First-principles data

Ca3SeC3 (space group Cmmm) was studied in DFT-PBEsol, where its lowest zone-centre optic mode frequency (negative when imaginary) equals 46.77 cm⁻¹.

Sr2GeO4 (space group I4/mmm) was studied in DFT-PBEsol (remark: without LO-TO splitting), where its highest Γ-point phonon frequency equals 602 cm⁻¹.

Ta2LuYO8 (space group C2) was studied in DFT-PBEsol, where its volume equals 11.9 Å³ per atom.

thortveitite (Sc2Si2O7) (space group C2/m) was studied in GW (G0W0@HSE06), where its calculated energy gap equals 7.89 eV.